crystal; space group; system; functional; (+/-) level relative to the valence band maximum [eV]; (+/-) level's depth below the conduction band minimum [eV]
ordered Mg0.5Hg0.5Te; I-42d; Li incorporated on the Mg sublattice; HSE; 0.33; 1.30